[HSE06] ordered TiTa0.5Nb0.5C2(110) (space group P4mm), film 6.6 angstroms in thickness: calculated Eg = 0.00 eV
[HSE06] Ca1 Ir1 Ru1 Si2(100) (space group I-4m2), film 6.2 angstroms in thickness: calculated Eg = 0.00 eV
[HISS] Mg1 Na2 Se4 Sn1(100) (space group I-4), film 10.3 angstroms in thickness: calculated Eg = 3.03 eV
[HSE06] Ga4PSb3 (space group P-43m): calculated Eg = 0.56 eV
[HSE06] ordered In2S1.5Se1.5(100) (space group C2), film 14.7 angstroms in thickness: calculated Eg = 1.17 eV
[HSE06] ordered BaTe0.75Se0.25 (space group Im-3m): calculated Eg = 1.59 eV
[HSEsol] Ca2 Ga6 La1(10-10) (space group P6/mmm), film 19.1 angstroms in thickness: calculated Eg = 0.00 eV
[GGA-PBEsol] Al3 Pd1 Sc3 Si2 (space group P-62m): calculated Eg = 0.00 eV
[HISS] clinopyroxene manganese metagermanate(001), film 7.7 angstroms in thickness (remark: not the ground state): calculated Eg = 2.95 eV
[HISS] N2 S2 Sr5(010) (space group C2/m), film 9.7 angstroms in thickness: calculated Eg = 1.78 eV
[HSE06@PBE] Br2 K3 Na1 O1 (space group I4mm): calculated Eg = 2.58 eV
[TM] Be1 Br3 Cs1(010) (space group Cmc2_1), film 7.1 angstroms in thickness: calculated Eg = 4.73 eV
[LDA] Ag2 Au4 Pd5(100) (space group P-1), film 14.3 angstroms in thickness: calculated Eg = 0.00 eV
[GGA-PBEsol] copper germanium telluride (space group Cm): calculated Eg = 0.00 eV
[HSE06] Co1 Cu3 Sn6 (space group P2_1/c): calculated Eg = 0.00 eV
[HSE06] ordered In0.5Al0.5P0.25As0.75(11-20) (space group P3m1), film 4.1 angstroms in thickness: calculated Eg = 2.67 eV